First-principles data

At the hybrid DFT (HSE06) level, an added N atom (bonded to 2 O at 1.20 to 1.27 Å and 1 Zn at 2.19 Å; 1.5 Å into the amorphous InGaZn4O7 from the interface) at an O vacancy with 2 N in place of 2 O beside it (charge +6; 1.3 Å into the amorphous InGaZn4O7 from the interface) in a stack of a-HfO2/a-InGaZn4O7 stack (remark: one small model of the interface; includes a wider rearrangement of the stack; an unsure alignment; atoms move off their sites; the defect has rebonded away from its first site) shows an intrinsic-atomic-orbital (IAO) charge of N (ground state) of 0.27 e. At the hybrid DFT (HSE06) level, an added N atom (bonded to 1 O at 1.22 Å and 1 Al at 1.91 Å with an angle of 132°; 1.1 Å into the amorphous In3GaZn2O8 from the interface) at an O vacancy with added N (charge +3; spin moment 2 μB; 1.1 Å into the amorphous In3GaZn2O8 from the interface) in a stack of amorphous Al2O3 on amorphous In3GaZn2O8 (remark: one small model of the interface; includes a wider rearrangement of the stack; atoms move off their sites) shows an intrinsic-atomic-orbital (IAO) charge of N (ground state) of -0.18 e. At the hybrid DFT (HSE06) level, an N atom (bonded to 3 Ga at 1.84 Å; 2.3 Å from the defect's centre; 6.4 Å into the GaN from the interface at the N face (000-1) of GaN) at a Ga vacancy (charge -3; 4.2 Å into the GaN from the interface at the N face (000-1) of GaN) in a stack of Al2O3/GaN(0001) interface (remark: one small model of the interface; the glass has partly ordered) shows an intrinsic-atomic-orbital (IAO) charge of N (ground state) of -0.92 e. At the hybrid DFT (HSE06) level, an N atom (bonded to 2 Al at 1.93 to 2.10 Å and 2 Ga at 1.93 to 1.96 Å; 3.2 Å from the defect's centre; 0.8 Å into the Al0.25Ga0.75N from the interface at the N face (000-1) of Al0.25Ga0.75N) at an N dangling bond (backed by three Al) (charge -1; 1.3 Å into the Al0.25Ga0.75N from the interface at the N face (000-1) of Al0.25Ga0.75N) in a stack of Al2O3 on Al0.25Ga0.75N(0001) (remark: one small model of the interface; the glass has partly ordered) shows an intrinsic-atomic-orbital (IAO) charge of N (ground state) of -0.92 e. At the hybrid DFT (HSE06) level, an N atom (bonded to 3 Si at 1.68 to 1.77 Å; bonded to the added Si; 6.5 Å into the amorphous Si3N4 from the other interface) at interstitial Si (charge 0; 6.6 Å into the amorphous Si3N4 from the interface) in a stack of SiO2 on Si3N4 (remark: one small model of the interface; includes a wider rearrangement of the stack; a bond of the stack has broken) shows an intrinsic-atomic-orbital (IAO) charge of N (ground state) of -1.12 e. According to hybrid DFT (HSE06), an N atom (bonded to 4 Si at 1.77 to 1.96 Å; 3.4 Å from the defect's centre; 3.6 Å into the amorphous Si3N4 from the interface at the Ga face (0001) of GaN) at an N vacancy (charge +3; 5.3 Å into the amorphous Si3N4 from the interface at the N face (000-1) of GaN) in a stack of Si3N4 on the polar planes of GaN (remark: one small model of the interface; includes a wider rearrangement of the stack) has an intrinsic-atomic-orbital (IAO) charge of N (ground state) of -1.02 e. At the hybrid DFT (HSE06) level, an N atom (bonded to 3 Si at 1.69 to 1.77 Å; 3.5 Å from the defect's centre; 0.7 Å into the amorphous Si3N4 from the interface) at an N vacancy (charge +1; 1.2 Å into the amorphous Si3N4 from the interface) in a stack of Si(111) with an overlayer of Si3N4 (remark: one small model of the interface; atoms move off their sites) shows an intrinsic-atomic-orbital (IAO) charge of N (ground state) of -1.08 e. According to hybrid DFT (HSE06), an N atom (bonded to 1 Al at 1.82 Å and 2 Ga at 1.85 to 1.87 Å; 3.6 Å from the defect's centre; 0.9 Å into the Al0.25Ga0.75N from the interface at the N face (000-1) of Al0.25Ga0.75N) at an N vacancy (charge +1; 2.3 Å into the amorphous Si3N4 from the interface at the N face (000-1) of Al0.25Ga0.75N) in a stack of Si3N4 on the polar planes of Al0.25Ga0.75N (remark: one small model of the interface; includes a wider rearrangement of the stack; a bond of the stack has broken; a lower structure may be missing) has an intrinsic-atomic-orbital (IAO) charge of N (ground state) of -1.00 e.